1. tetragonal LiFeCl4 (space group I-4): optB88-vdW+U max. atomic spin moment m_s 4.026 Bohr magnetons
2. θ-Al2O3 (space group C2/m), Re_Al defect (4-fold site), 1 in 12: HSE (remark: doubtful: two programs disagree under PBEsol) max. atomic spin moment m_s 1.105 Bohr magnetons
3. tetragonal Cs2MoOBr5 (space group I4mm): LDA max. atomic spin moment m_s 0.902 Bohr magnetons
4. V2AgO6 (space group P-1), (110) surface, 9.9 Å film: r²SCAN max. atomic spin moment m_s 0.466 Bohr magnetons
5. Sr5O4 (space group I4/m), W substituting for Sr (5-fold site), 1 in 20: HISS (remark: doubtful: differences from other cells or methods may come from unequal k-meshes, smearings or other settings) max. atomic spin moment m_s 1.905 Bohr magnetons
6. Np2Se5 (space group P42/nmc), (001) surface, 10.3 Å film: r²SCAN (remark: doubtful: the k-mesh, or the interpolation on it, may be too coarse) max. atomic spin moment m_s 3.627 Bohr magnetons
7. K2CuVS4 (space group Fddd), (100) surface, 5.3 Å film: HSE max. atomic spin moment m_s 1.814 Bohr magnetons
8. monoclinic Hf3VS2Se6 (space group Cm): HISS max. atomic spin moment m_s 1.875 Bohr magnetons
9. Sr2CaWN4 (space group Pmn21), neutral N vacancy (site 1 of 3), 32-atom cell: HISS (remark: doubtful: the result may have an error that comes from the set-up or the analysis) max. atomic spin moment m_s 0.033 Bohr magnetons
10. BaVAs2O8 (space group C2/m), (100) surface, 4.1 Å film: r2SCAN+SOC max. atomic spin moment m_s 0.325 Bohr magnetons, magnitude of the largest atomic orbital magnetic moment 0.004 Bohr magnetons
11. (110)-oriented tetragonal NiAlS2 surface (space group I-42d), 3.7 Å film: GGA-PBEsol max. atomic spin moment m_s 0.795 Bohr magnetons
12. monoclinic RbCaBrI2 (space group P2_1/m), Se_Br defect, 1 in 6: GGA-PBEsol (remark: doubtful: the result may have an error that comes from the set-up or the analysis) max. atomic spin moment m_s 0.542 Bohr magnetons
13. TiVRhGa (space group F-43m): HSE max. atomic spin moment m_s 2.537 Bohr magnetons
14. orthorhombic Cu4ZnCoPb2Se8 (space group Amm2): HSE max. atomic spin moment m_s 2.277 Bohr magnetons
15. BaCoTe2O8 (space group C2/m), (100) surface, 8.5 Å film: r2SCAN+rVV10 max. atomic spin moment m_s 1.920 Bohr magnetons
16. trigonal TlMnAlF6 (space group P312): PBEsol+U max. atomic spin moment m_s 4.708 Bohr magnetons
17. NiCu3O6 (space group Cmmm), Mn substituting for Cu (site 1 of 2), 1 in 9: r²SCAN (remark: doubtful: two programs disagree under PBEsol) max. atomic spin moment m_s 3.208 Bohr magnetons
18. (0001)-oriented hexagonal MnFe3 surface (space group P6_3/mmc), 9.7 Å film: HSE max. atomic spin moment m_s 4.256 Bohr magnetons
19. triclinic RbMnO2 (space group P-1): PBEsol+SOC (remark: not the ground state) max. atomic spin moment m_s 3.531 Bohr magnetons, magnitude of the largest atomic orbital magnetic moment 0.005 Bohr magnetons
20. Ga2V2O7 (space group C2/m), (010) surface, 12.8 Å film: GGA-PBEsol max. atomic spin moment m_s 0.770 Bohr magnetons
21. lacunar spinel V4GeSe8 (space group F-43m), (001) surface, 10.0 Å film: r²SCAN (remark: doubtful: the result may owe much to the strain of another method's geometry) max. atomic spin moment m_s 1.519 Bohr magnetons
22. SrCuCo2F8 (space group Cmmm): LDA (VWN) max. atomic spin moment m_s 2.657 Bohr magnetons
23. CsVMo2O8, film, in (10-10) orientation,, about 15 Å thick, with W for the outermost Mo: r²SCAN max. atomic spin moment m_s 1.506 Bohr magnetons
24. orthorhombic Cr6Rh5Pt (space group Immm): v2-sregTM (remark: doubtful: the run may have ended in a false, metastable or unconverged electronic or spin state) max. atomic spin moment m_s 2.180 Bohr magnetons
25. monoclinic Fe2CrO5 (space group C2/c): HSE (remark: doubtful: the cells may be in different spin or electronic states, so their differences needn't come from the stated change) max. atomic spin moment m_s 2.409 Bohr magnetons
26. orthorhombic Ca5Ir3S4O8 (space group Amm2): vdW-DF-cx (remark: doubtful) max. atomic spin moment m_s 0.181 Bohr magnetons
27. (110)-oriented cubic MgCe surface (space group Pm-3m), 8.0 Å film: PBEsol+SOC max. atomic spin moment m_s 0.949 Bohr magnetons, magnitude of the largest atomic orbital magnetic moment 0.818 Bohr magnetons
28. (001)-oriented triclinic Cd2CuP2O8 surface (space group P-1), 6.5 Å film: TM max. atomic spin moment m_s 0.644 Bohr magnetons
29. tetragonal Sr2CrTaO6 (space group I4/m): r2SCAN+rVV10 (remark: not the ground state) max. atomic spin moment m_s 2.501 Bohr magnetons
30. thortveitite-type In2Si2O7, W_Si defect, 1 in 6: DD-PBE0 (remark: doubtful: the result may have an error that comes from the set-up or the analysis) max. atomic spin moment m_s 0.911 Bohr magnetons
31. tetragonal Sr2FeAlO6 (space group P4/mmm), V_Sr^0 defect, 40-atom cell: HISS max. atomic spin moment m_s 3.216 Bohr magnetons
32. LiTiSi2O6 clinopyroxene (space group C2/c): HSEsol max. atomic spin moment m_s 0.746 Bohr magnetons